Simulation summary

Q: What does rev-vdW-DF2 give for WBr adspecies on the Si termination of tetragonal WSi$_2$(112)?
A: The shortest W–Si bond length between adsorbate and surface is 2.49 Å, the shortest W-W bond length at the adsorbate/surface interface is 3.23 Å and the adsorbate W–Br bond length is 2.42 Å.